beta-Si3N4, C(N)–V(N) center, charge +1, spin 1/2, on the N site with 3 Si at a mean 1.74 Å and the N site with 3 Si at a mean 1.74 Å, about C1 symmetry, nucleus: Si with 2 N at 1.74 Å and 1 C at 1.85 Å, 1.85 Å from the atom with the most spin | r2SCAN on HSE06 geometries (remark: this charge is never the stable one; the isotropic part lacks core polarization) | isotropic HFCC of ²⁹Si 34.4 MHz | anisotropic ²⁹Si hyperfine constant b (A∥ = a + 2b) 1.20 MHz
3C-SiC (#216), V(C)–V(Si) center, 3C polytype, charge 0, spin 1, about C3v symmetry, nucleus: Si with 4 C at 1.88 to 1.89 Å, 4.67 Å from the atom with the most spin, mean of 6 alike | r2SCAN on HSE06 geometries (remark: the isotropic part lacks core polarization) | isotropic HFCC of ²⁹Si -2.18 MHz | anisotropic ²⁹Si hyperfine constant b (A∥ = a + 2b) -0.48 MHz
Si, Ge(Si)–C(i) center, charge -1, spin 1/2, about Cs symmetry, nucleus: Si with 1 C at 1.80 Å, 2 Si at 2.32 Å and 1 Ge at 2.47 Å, 3.02 Å from the atom with the most spin | PBEsol on HSE06 geometries (remark: the isotropic part lacks core polarization) | isotropic HFCC of ²⁹Si -60.7 MHz | anisotropic ²⁹Si hyperfine constant b (A∥ = a + 2b) -0.90 MHz
α-quartz SiO2, Sn(Si)–O(i) center, charge +1, spin 1/2, about C1 symmetry, nucleus: Si with 4 O at 1.61 to 1.62 Å, 3.67 Å from the atom with the most spin | PBEsol on HSE06 geometries (remark: the isotropic part lacks core polarization) | isotropic HFCC of ²⁹Si 0.53 MHz | anisotropic ²⁹Si hyperfine constant b (A∥ = a + 2b) -0.26 MHz